Simulation summary

In2Cu2SeS3 (C2, No. 5), carriers: holes / HSE06 / minimum same-k energy spacing between the topmost valence band and the next near the valence band maximum in HSE06: 0.01 eV